Calculated properties

- Mg4Ag3Zn2 [C2/m]: r²SCAN electric field gradient (EFG) Vzz at zinc nuclei -0.72 ×10²¹ V/m², Zn-site field-gradient asymmetry parameter 0.17, absolute value of eQV_zz/h at the zinc nucleus 2.14 MHz, max. NQR freq. (Zn) 0.638 MHz